First-principles data

DFT (r2SCAN) gives an O atom (bonded to 2 In, 1 Ga and 1 Zn; 3.81 Å from the defect) at interstitial H (charge -1; as H on metal; nearest metals Zn at 1.6 Å, Zn at 1.7 Å, In at 3.2 Å, In at 3.2 Å and Ga at 3.3 Å) in amorphous InGaZnO₄ (a-InGaZnO₄) (remark: such values missed their lab check; a learned potential made the glass; usually not the lowest form at this charge) a nuclear quadrupole coupling constant C_Q of ¹⁷O of 2.47 MHz and an asymmetry parameter η of the electric field gradient tensor of 0.44.
DFT (r2SCAN) predicts that an O atom (bonded to 2 Ga and 1 Zn; 2.80 Å from the defect) at an O vacancy holding one H (charge -1; as H on metal; the missing O was bonded to 1 In and 2 Ga; nearest metals Ga at 1.8 Å, Ga at 2.0 Å, Ga at 2.8 Å, In at 3.0 Å and Zn at 3.3 Å) in amorphous phase of In-Ga-Zn-O with 1:3:2 cation stoichiometry (remark: such values missed their lab check; a learned potential made the glass; metals trap two of the electrons, and in HSE06 such forms are almost never as stable as charge +1; includes a lasting rearrangement of the glass) has a nuclear quadrupole coupling constant C_Q of ¹⁷O of 3.93 MHz and an asymmetry parameter η of the electric field gradient tensor of 0.32.
DFT (r2SCAN) gives an O atom (neighbours Ga at 1.84 Å (which has 4 O), Ga at 1.88 Å (4 O), Ga at 1.90 Å (5 O); 2.46 Å from the defect) at interstitial H (charge -1; as H on metal; nearest metals Ga at 1.6 Å, Ga at 2.1 Å, Ga at 3.0 Å, Ga at 3.1 Å and Zn at 3.3 Å) in amorphous Ga-Zn oxide (Ga:Zn = 5:1) (remark: such values missed their lab check; a learned potential made the glass; usually not the lowest form at this charge; includes a lasting rearrangement of the glass) a nuclear quadrupole coupling constant C_Q of ¹⁷O of 5.70 MHz and an asymmetry parameter η of the electric field gradient tensor of 0.31.
HSE06 on r²SCAN geometries predicts that an O atom (bonded to 2 In, 1 Ga and 1 Zn; 3.95 Å from the defect) at an O vacancy holding one H (charge -1; as H on metal; the missing O was bonded to 1 In, 1 Ga and 2 Zn; nearest metals In at 1.8 Å, Zn at 2.0 Å, Zn at 2.3 Å, Ga at 2.7 Å and Ga at 3.5 Å) in amorphous In-Ga-Zn oxide (In:Ga:Zn = 2:1:1) (remark: such values missed their lab check; a learned potential made the glass; it may ionize in a larger cell; metals trap two of the electrons, and in HSE06 such forms are almost never as stable as charge +1; the sign means little, as η is near 1) has a nuclear quadrupole coupling constant C_Q of ¹⁷O of 0.65 MHz.
HSE06 on r²SCAN geometries predicts that an O atom (bonded to 2 In and 2 Zn; 2.91 Å from the defect) at an O vacancy holding two H (charge 0; as two H on metals; the missing O was bonded to 3 In; nearest metals In at 2.0 Å, In at 2.4 Å, In at 2.5 Å, In at 2.6 Å and In at 3.1 Å) in amorphous phase of In-Ga-Zn-O with 5:1:6 cation stoichiometry (remark: such values missed their lab check; a learned potential made the glass; includes a lasting rearrangement of the glass) has a nuclear quadrupole coupling constant C_Q of ¹⁷O of 1.27 MHz.
LAK on r²SCAN geometries predicts that an O atom (bonded to 2 In and 2 Zn; 3.16 Å from the defect) at interstitial H (charge +1; as a hydroxyl; nearest metals Zn at 2.4 Å, In at 2.7 Å, In at 2.9 Å, In at 2.9 Å and In at 2.9 Å) in amorphous phase of In-Ga-Zn-O with 5:1:3 cation stoichiometry (remark: such values missed their lab check; a learned potential made the glass; includes a lasting rearrangement of the glass) has a nuclear quadrupole coupling constant C_Q of ¹⁷O of 1.95 MHz.
DFT (r2SCAN) predicts that an O atom (bonded to 1 In and 3 Zn; 3.94 Å from the defect) at an O vacancy (charge +2; the missing O was bonded to 1 In, 1 Ga and 1 Zn; nearest metals Zn at 2.1 Å, Ga at 2.4 Å, In at 2.5 Å, In at 3.0 Å and Zn at 3.0 Å) in amorphous phase of In-Ga-Zn-O with 4:2:3 cation stoichiometry (remark: such values missed their lab check; a learned potential made the glass) has a nuclear quadrupole coupling constant C_Q of ¹⁷O of -2.77 MHz and an asymmetry parameter η of the electric field gradient tensor of 0.81.
LAK on r²SCAN geometries gives an O atom (bonded to 1 In and 2 Zn; 3.50 Å from the defect) at an O vacancy (charge 0; the missing O was bonded to 1 In and 3 Zn; nearest metals In at 1.6 Å, Zn at 1.8 Å, Zn at 2.3 Å, Zn at 2.4 Å and Ga at 3.6 Å) in amorphous In-Ga-Zn oxide (In:Ga:Zn = 1:1:2) (remark: such values missed their lab check; a learned potential made the glass) a nuclear quadrupole coupling constant C_Q of ¹⁷O of 3.92 MHz.